First-principles data

Compound  Symmetry  Method  Phonon-limited resistivity at 77 K from the Ziman formula (r2SCAN) [μΩ·cm]  r2SCAN phonon-limited TCR at 300 K [% per K]  Maximum-to-minimum directional resistivity ratio  Smallest principal value of the phonon-limited resistivity tensor at 300 K [μΩ·cm]
tetragonal intermetallic YbGa₂Al₂  #139  r2SCAN  3.09  0.36  1.62  16.21